Simulation summary

- ZnCuS2 in #115: linear response in LDA largest Stoner factor 0.40
- BeCo2Si in #225: linear response in LDA largest Stoner factor 0.64